{"compound": "SiICH₃(ads) → SiCH₃(ads) + I(ads) on C54-TiSi₂(131) (Si/Ti termination, a < b < c)", "method": "optB88-vdW//rev-vdW-DF2", "remark": "not checked against measurements", "ΔE_rxn (species adsorbed separately) [eV]": -0.88}
{"compound": "splitting of surface-bound CH₃CH(CH₃)NH into surface-bound CH₃CH(CH₃)N and one hydrogen adatom on the nickel/silicon-terminated (010) face of NiSi (b the shortest axis, c the longest)", "method": "optB88-vdW//rev-vdW-DF2", "remark": "not checked against measurements", "ΔE_rxn (species adsorbed separately) [eV]": -0.26}
{"compound": "SiCl₃I* dissociation to SiCl₃* + I* on the Ti₅Si₃(0001) surface exposing both Si and Ti", "method": "rev-vdW-DF2", "remark": "not checked against measurements; the program warned about an electronic state", "ΔE_rxn (species adsorbed separately) [eV]": -2.48}
{"compound": "reaction cyclo[C(CH2CH3)(Si)CHCHCHCH]* → (EtCp)* + Si* on Co/Si-terminated CoSi2(110)", "method": "r²SCAN+rVV10//rev-vdW-DF2", "remark": "not checked against measurements", "ΔE_rxn (species adsorbed separately) [eV]": -0.10}
{"compound": "InGaZnO₄ with an amorphous structure", "system": "reaction Zn-O + H2 → Zn-H + H-O of one molecule with one Zn-O bond, single representative site, bond length 1.99 Å, nearest neighbors 4 O for the attacked Zn and 3 Zn and 1 In for the leaving O, whose other bonds lie at 107°, 108° and 126° to the breaking bond", "method": "PBE0-D3(BJ) on r²SCAN+rVV10 geometries", "remark": "the same calculation in r2SCAN+rVV10 missed its lab check on reaction energies; a learned potential made the glass; other bonds change too; the search is unsure in glasses with a metal; reducing the cations instead may be far more favourable", "reaction energy relative to the gas-phase molecule and the pristine glass (negative = exothermic) [eV]": 1.24}
{"compound": "reaction Ru(acac)* → Ru* + acac* on Al/Ru-terminated RuAl(110)", "system": "acac: acetylacetonate", "method": "RPBE//rev-vdW-DF2", "remark": "this method puts whole depositions too far uphill", "ΔE_rxn (species adsorbed separately) [eV]": 0.09}
{"compound": "diamond(110) that is otherwise H-covered", "system": "reaction PH2* → PH* + H* (decomposition of an adsorbed fragment; the group's H moves to a surface C atom that is bonded to its site) at two bonded surface atoms (C-PH2 and bare C), lateral cell size 1.07 nm²", "method": "RPBE//r²SCAN+rVV10", "remark": "not checked against measurements", "reaction energy [eV]": -0.61}
{"compound": "(0001)-oriented LaF₃ surface", "system": "ligand transfer F* + AlCl(CH3)2 → Cl* + AlF(CH3)2, which hands Cl to a top La atom (originally bonded to 9 F; already with 1 Cl in place of as many F), A = 1.33 nm² per surface cell", "method": "ωB97M-V//r²SCAN+rVV10", "remark": "not checked against measurements; other bonds change too; the ligand ends on another atom", "ΔE_rxn from the most strongly bound state found to the separated products [eV]": 1.92}
{"compound": "reaction ZrCpCl3* + H* → ZrCpCl2* + HCl* on Si-terminated ZrSi2(021) (axes c < a < b)", "method": "optB88-vdW//rev-vdW-DF2", "remark": "this method puts whole depositions too far uphill", "ΔE_rxn (species adsorbed separately) [eV]": 1.06}
{"compound": "otherwise clean Si(001)-2×1 at ε∥ = +1.5%", "system": "reaction SiH2Cl* → SiH2* + Cl* (decomposition of an adsorbed fragment; the group's Cl moves to a surface Si atom that is three or more bonds from its site, and its Si atom bonds to a surface Si atom that is two bonds from its site) at the two atoms of one dimer (Si-SiH2Cl and Si-Cl), lateral cell area of 2.44 nm²", "method": "r²SCAN+rVV10", "remark": "not checked against measurements; the reference surface relaxed to a lower form", "ΔE_rxn, product at the best site found [eV]": -0.76}
{"compound": "Hf₂Si₂O₅N₂ with an amorphous structure", "system": "reaction Hf-O + NH3 → Hf-NH2 + H-O of one molecule with one Hf-O bond, one typical scissile bond (2.03 Å), attack at Hf bearing 5 O and 1 N, leaving-group O attached to 1 Si and 2 Hf at 84° and 131° to the scissile bond", "method": "r²SCAN+rVV10", "remark": "this method missed its lab check on reaction energies; a learned potential made the glass; other bonds change too; the search is unsure in glasses with a metal; the attacked bond doesn't fully break", "reaction energy relative to the gas-phase molecule and the pristine glass (negative = exothermic) [eV]": 1.33}
{"compound": "Hf(NH₃)F₄* dissociation to Hf(NH₃)F₃* + F* on the HfN(100) surface exposing both Hf and N", "method": "r²SCAN+rVV10//rev-vdW-DF2", "remark": "this method puts whole depositions too far uphill", "ΔE_rxn (species adsorbed separately) [eV]": 0.58}
{"compound": "the reaction CH3CH2OH* → CH3CHOH* + H* on Mo(110) precovered with 1.7 PhEt per nm²", "system": "1.75 nm² cell, PhEt: ethylbenzene", "method": "r²SCAN+rVV10//rev-vdW-DF2", "remark": "not checked against measurements; the search may have missed a lower arrangement of the layer", "ΔE_rxn (species adsorbed separately) [eV]": -0.55}
{"compound": "otherwise clean GaN(10-10)", "system": "reaction H* + H* → H2(g) (recombinative desorption) at two bonded surface atoms (Sc-H and N-H), 1.32 nm² cell", "method": "r²SCAN+rVV10", "remark": "not checked against measurements", "reaction energy to the separated products [eV]": 0.83, "reaction energy, final state = products on the surface before desorption [eV]": 0.55, "product desorption energy [eV]": 0.28}
{"compound": "elementary step CH₃OH(ad) → CH₃(ad) + OH(ad) on HfSi(210) terminated by Si atoms (axis order b < c < a)", "method": "optB88-vdW//rev-vdW-DF2", "remark": "not checked against measurements", "ΔE_rxn (species adsorbed separately) [eV]": -0.80}
{"compound": "surface reaction HI(ads) → H(ads) + I(ads) on tetragonal WSi₂(112) (Si-terminated, Cl precoverage 4.8 nm⁻²)", "system": "lateral cell area: 1.24 nm²", "method": "optB88-vdW//rev-vdW-DF2", "remark": "not checked against measurements; the surface itself rearranges; the layer rearranges into a higher form than its reference, and a lower one may exist", "ΔE_rxn (species adsorbed separately) [eV]": -0.95}